PBEsol gives Ru4S3OCl4 (P3m1, trigonal) a density of states within about 0.4 eV of the Fermi level of 0.864 states/eV per atom and a largest spin moment on one atom of 0.000 μB.
TM gives the palladium telluride Pd3Te2 (R32, rhombohedral) a density of states within about 0.4 eV of the Fermi level of 0.357 states/eV per atom.
PBEsol predicts that the W-Ru-Pt-Ni compound W2Ru3PtNi2 (Fmmm, orthorhombic) has a density of states within about 0.4 eV of the Fermi level of 0.788 states/eV per atom, a shear modulus (Hill average) of 150.5 GPa, a Young's modulus (Hill average) of 389.2 GPa, a highest zone-centre vibration of the computed cell of 241.7 cm⁻¹, an energy of mixing from WRu2Ni and WPt2Ni in the P4/mmm structure of -27.54 meV/atom and a Poisson's ratio (Hill average) of 0.293.
sX-LDA gives Pt4S2Se5Te (P3m1) (+1.5% biaxial strain in the (0001) plane) a density of states within about 0.4 eV of the Fermi level of 0.245 states/eV per atom.
HSE12s gives bcc In a density of states within about 0.4 eV of the Fermi level of 0.427 states/eV per atom.
r2SCAN+rVV10 predicts that the Ta-Nb-Co compound Ta2Nb2Co (I4/mmm, tetragonal) has a density of states within about 0.4 eV of the Fermi level of 0.843 states/eV per atom.
r2SCAN predicts that super-Cmcm InSb (under uniaxial strain of +2.4% in the [001] direction) has a density of states within about 0.4 eV of the Fermi level of 0.382 states/eV per atom and a uniaxial stress, positive in tension of 0.382 GPa.
r2SCAN+rVV10 gives the calcium lanthanum tin nitride CaLa2SnN (P4/mmm, tetragonal) a density of states within about 0.4 eV of the Fermi level of 0.449 states/eV per atom.
LDA gives α-Ti (P63/mmc, hexagonal) a density of states within about 0.4 eV of the Fermi level of 1.290 states/eV per atom.
HSE06 predicts that the Zr-Ir-Fe compound ZrIr2Fe (P4/mmm, tetragonal) (remark: doubtful: the cell isn't fully relaxed) has a density of states within about 0.4 eV of the Fermi level of 0.349 states/eV per atom, a spin polarisation near the Fermi level of -67.54 % and a largest spin moment on one atom of 3.579 μB.
PBEsol predicts that the Ti-Nb-Mo compound Ti4Nb7Mo (I4/mmm, tetragonal) has a density of states within about 0.4 eV of the Fermi level of 1.529 states/eV per atom.
HSE06 predicts that WTiMo2Te8 (Pmm2) (at 1.5 GPa) has a density of states within about 0.4 eV of the Fermi level of 0.270 states/eV per atom.
PBEsol gives Y3HfAl8 (P3m1) (on the lattice of Sc3HfAl8) a density of states within about 0.4 eV of the Fermi level of 0.496 states/eV per atom.
HSE06 predicts that the strontium ruthenium phosphide SrRuP (P4/nmm, tetragonal) has a density of states within about 0.4 eV of the Fermi level of 0.398 states/eV per atom.
r2SCAN+rVV10 predicts that the yttrium ruthenium silicide YRu2Si2 (Fmmm, orthorhombic) has a density of states within about 0.4 eV of the Fermi level of 0.450 states/eV per atom.
LDA gives the zirconium rhenium tin sulfide ZrReSn2S8 (C2/m, monoclinic) a density of states within about 0.4 eV of the Fermi level of 0.488 states/eV per atom.
LDA predicts that the Au-Sn compound AuSn (I4/mmm, tetragonal) has a density of states within about 0.4 eV of the Fermi level of 0.458 states/eV per atom.
r2SCAN predicts that the Ta-Zr compound Ta5Zr (P2/m, monoclinic) has a density of states within about 0.4 eV of the Fermi level of 1.347 states/eV per atom and a highest zone-centre vibration of the computed cell of 176.8 cm⁻¹.
rVV10 gives Ba2ScAsS6 (Fm-3m) a density of states within about 0.4 eV of the Fermi level of 0.610 states/eV per atom.
r2SCAN+rVV10 predicts that the tin bismuth selenide Sn3Bi2Se6 (P-31m, trigonal) has a density of states within about 0.4 eV of the Fermi level of 0.126 states/eV per atom.
HSE06 gives the Co-Rh-Ni-Zn compound Co2RhNi3Zn6 (Immm, orthorhombic) a density of states within about 0.4 eV of the Fermi level of 0.335 states/eV per atom and an energy of mixing from RhNiZn2 and CoNiZn2 in the Fm-3m structure of 8.144 meV/atom.
HSE06 gives the platinum germanide PtGe (Imm2, orthorhombic) (at the lattice parameters of SnGe) a density of states within about 0.4 eV of the Fermi level of 0.446 states/eV per atom.
r2SCAN+SOC predicts that the tantalum titanium vanadium nitride Ta4TiVN6 (P-6, hexagonal) has a density of states within about 0.4 eV of the Fermi level of 0.167 states/eV per atom.
r2SCAN+SOC predicts that the tantalum niobium nitride TaNb5N6 (P-6m2, hexagonal) has a density of states within about 0.4 eV of the Fermi level of 0.193 states/eV per atom.